Simulation summary

With HSE06+BSE, we obtain for RbF (R3m) an electron–hole binding energy of the lowest direct excitonic state of 1.402 eV, a lowest bright exciton energy of 6.018 eV and a 589 nm refractive index with excitonic contributions included of 1.510. Measurements on RbF (Fm-3m) find an exciton binding energy of 0.8 eV. Measurements on RbF (cubic, Fm-3m) find a refractive index of 1.396 (at 589 nm). Calculations on Sr3MgFe2O9 (P-3m1) (-4.5% (0001) biaxial strain, out-of-plane dimension fixed) with SOGGA11 (remark: doubtful) yield an electron effective mass m* of 2.15 m_e.